DFT results

With DFT-r2SCAN, we obtain for near-interface oxygen vacancy in a-SiO₂/a-InGaZnO₄ (d_int = 6.4 Å (in a-InGaZnO₄, from interface #1)) (remark: one site in one model; one charge is only metastable; the defect moves or rebonds away from this site; a lower structure may be missing; the same calculation in HSE06 missed its lab check) a Fermi level above the amorphous InGaZnO₄ VBM at which charge states +2 and +1 have equal formation energy of 3.12 eV.